The point defect Sn_Sb in Ca2RaSb2 [P-3m1] (substituted fraction x = 1/12) was studied in r²SCAN, where its substitution energy E_sub equals 2.2 eV.

The point defect Ti_Ta in Au4Ta [C2/m] (substituted fraction x = 1/6) was studied in r²SCAN (remark: doubtful: it includes the strain energy of another functional's geometry), where its substitution energy E_sub equals -1.7 eV.

The point defect Pt_Pd in PdRhFe2 [P4/mmm] (substituted fraction x = 1/8) was studied in HSE (remark: doubtful: it includes the strain energy of another functional's geometry), where its substitution energy E_sub equals -0.6 eV.

Within r²SCAN, the point defect Co_Fe (next to 8 Fe) in D03-ordered triiron aluminide (substituted fraction x = 1/24) is found to have a substitution energy E_sub of -0.2 eV.

The point defect Hf_Mo in GaMo2C MAX phase (substituted fraction x = 1/16) was studied in GGA-PBEsol, where its substitution energy E_sub equals -1.3 eV.

Zr substituting for Sc (14-fold site) in Sc4Pt2NiZn [R-3m] (1 in 16) was studied in HSE, where its substitution energy E_sub equals 0.6 eV.

Within GGA-PBEsol, the point defect Sb_Cu in stannite ZnCu2SiTe4 [I-42m] (substituted fraction x = 1/8) is found to have a substitution energy E_sub of 2.8 eV.

P substituting for Ge (next to 4 Ge) in Ge3Si [Pmm2] (1 in 24) was studied in HSE, where its substitution energy E_sub equals 0.7 eV.

The point defect Au_Mn in Heusler Co2MnSi [Fm-3m] (substituted fraction x = 1/8) was studied in r²SCAN, where its substitution energy E_sub equals 2.8 eV.

Within LAK, the point defect Cl_S (site 3 of 3) in TlRbS5 [Cm] (substituted fraction x = 1/20) (remark: doubtful: it includes the strain energy of another functional's geometry) is found to have a substitution energy E_sub of 0.1 eV.

Si substituting for Bi in cubic K3Bi [Fm-3m] (1 in 8) was studied in MACE-MPA-0 (machine-learned potential), where its substitution energy E_sub equals 2.5 eV.

Sc substituting for Y (next to 1 Ni and 6 Pt) in Y3Pt2Ni [P21/m] (1 in 12) was studied in GGA-PBEsol, where its substitution energy E_sub equals 0.1 eV.

Within r2SCAN+rVV10, the point defect Sn_Se (next to 2 Cu and 2 Ge) in orthorhombic copper germanium selenide [Imm2] (substituted fraction x = 1/15) is found to have a substitution energy E_sub of 1.0 eV.

The point defect Ga_Zn (site 1 of 2) in Zn2Rh4TiMg [P4/mmm] (substituted fraction x = 1/8) was studied in PET-MAD-S 1.6 (machine-learned potential), where its substitution energy E_sub equals -1.0 eV.

Au substituting for Cd in BeCd4Te5 [I-4] (1 in 12) was studied in r2SCAN+rVV10 (remark: doubtful: it includes the strain energy of another functional's geometry), where its substitution energy E_sub equals 1.7 eV.

B substituting for P (site 2 of 2) in Ta5As2P3 [P-6m2] (1 in 9) was studied in r²SCAN, where its substitution energy E_sub equals 2.6 eV.